DFT (PBEsol) predicts that ordered Hf0.5Zr0.5N in P-6m2, #187 has a ΔE_f of -1.94 eV per atom. PW91 gives YAlSi in Cmcm, #63 a N(E) within ~0.4 eV of E_F of 0.305 states/eV per atom. DFT (PBEsol) gives ZrSnS3Te in P1, #1 (m/n superlattice, m = 3, n = 3) a ΔE_f of -0.61 eV per atom. TPSS gives Ba2TiRuO6 in P4/mmm, #123 (remark: doubtful: it includes the strain energy of another functional's geometry) a ΔE_f of -2.48 eV per atom. DFT (PBE) predicts that YNbO4 in I-4m2, #119 (remark: doubtful) has an electron effective mass of 0.48 m₀. DFT (PBEsol) predicts that KLaTi2O6 in Pmm2, #25 has a ΔE_f of -3.19 eV per atom. PBE+D3(BJ) predicts that a 2D slab of ordered In0.5Ga0.5Se (double layer, interlayer rotation 180°, Se–Se eclipsed across the interface) has a unit cell dimension a of 3.888 Å, a mean nearest-neighbour distance of 2.572 Å, an out-of-plane distance between the outermost atoms of 13.99 Å and a distance between the centres of the two layers of 8.857 Å. SevenNet-l3i5 (machine-learned potential) predicts that ZrWN2 in P-6m2, #187 (m/n superlattice, m = 2, n = 2) has an atomic volume of 11.4 Å^3/atom. DFT (PBEsol) gives V4C2AsP in P-3m1, #164 (m/n superlattice, m = 2, n = 2) a calculated band gap of 0.00 eV. DFT (PBEsol) gives ordered HfSTe0.5Se0.5 in P3m1, #156 (m/n superlattice, m = 1, n = 1) a N(E) within ~0.4 eV of E_F of 0.179 states/eV per atom. DFT (PBEsol) gives wurtzite InSb (remark: doubtful) a density of 5.735 g/cc. Measurements on InSb (zincblende, F-43m) find a density of 5780 kg/m³ (298 K). DFT (PBEsol) predicts that ordered Ta0.5Nb0.5SiC2 in P3m1, #156 (m/n superlattice, m = 1, n = 1) has an atomic volume of 12.1 Å^3/atom. DFT (PBE) predicts that ScNb in P-3m1, #164 (m/n superlattice, m = 4, n = 4) has an atomic volume of 21.3 Å^3/atom. DFT-LDA predicts that a 2D slab of WSSe (bilayer, parallel stacking, S above a hollow site) has a calculated E_g (direct) of 1.114 eV. PBE+D3(BJ) predicts that CdHg2Zn3Se3S3 in Cm (1 + 1 superlattice) (remark: doubtful: it includes the strain energy of another functional's geometry) has a ΔE_f of -0.51 eV per atom. DFT (PBE) predicts that ordered In0.5Al0.5As in R3m, #160 has a density of 4.596 g/cc, a mean nearest-neighbour distance of 2.526 Å, a unit cell dimension a of 4.207 Å, a cell length c of 20.63 Å and a mean separation ⟨d⟩ between indium and its 4 closest neighbors of 2.633 Å.